Calculated properties

Within r2SCAN+rVV10, Mg1 Sb2 Se4 in C2/m is found to have a Sb 5s orbital occupancy per atom of 1.9, a barycentre of the filled part of the Sb 5s band referenced to the valence band edge Ev of -8.53 eV, a Sb 5p orbital occupancy per atom of 2.5, a Se 4p orbital occupancy per atom of 4.7 and a barycentre of the filled part of the Se 4p band referenced to the valence band edge Ev of -2.70 eV.
MgGaAlO4 in P4122 was studied in DFT-r2SCAN, where its O 2p orbital occupancy per atom equals 5.2 and its barycentre of the filled part of the O 2p band referenced to the valence band edge Ev equals -2.09 eV.
Within r2SCAN+rVV10, Cr1 Mn2 Te4 in Imma is found to have a Te 5p orbital occupancy per atom of 4.6 and an occupied Te 5p band centre relative to EF of -3.12 eV.
C2 P1 S1 Ta4 in P-6m2 was studied in DFT-r2SCAN, where its S 3p orbital occupancy per atom equals 4.6 and its occupied S 3p band centre relative to EF equals -6.27 eV.
Nb1 Ni1 Pt2 in Pmmn was studied in DFT-r2SCAN, where its Nb 4d orbital occupancy per atom equals 4.2, its occupied Nb 4d band centre relative to EF equals -3.43 eV, its Ni 3d orbital occupancy per atom equals 8.9, its occupied Ni 3d band centre relative to EF equals -1.66 eV, its Pt 5d orbital occupancy per atom equals 8.9 and its occupied Pt 5d band centre relative to EF equals -4.13 eV.
Within DFT-r2SCAN, Cr2 V1 W3 in P4/mmm is found to have a V 3d orbital occupancy per atom of 3.9, an occupied V 3d band centre relative to EF of -1.96 eV, a W 5d orbital occupancy per atom of 4.9, an occupied W 5d band centre relative to EF of -2.84 eV, a Cr 3d orbital occupancy per atom of 5.2 and an occupied Cr 3d band centre relative to EF of -2.26 eV.
Within DFT-r2SCAN, Y1 Zn12 in I4/mmm is found to have an Y 4d orbital occupancy per atom of 3.2, an occupied Y 4d band centre relative to EF of -2.20 eV, a Zn 3d orbital occupancy per atom of 10 and an occupied Zn 3d band centre relative to EF of -7.85 eV.
RhIr(BO3)2 in R-3 was studied in DFT-r2SCAN, where its O 2p orbital occupancy per atom equals 4.9 and its barycentre of the filled part of the O 2p band referenced to the valence band edge Ev equals -5.66 eV.